Simulation summary

[SOGGA11] Ti3TaC (C2/m), P substituting for C, 1 in 6 (remark: doubtful: it includes the strain energy of another functional's geometry): ΔE_sub = 0.51 eV
[bond-order (force field)] Zn2CdTe3 (No. 36), (1 0 0) surface plane, 6.6 Å film: surface energy = 0.71 J m-2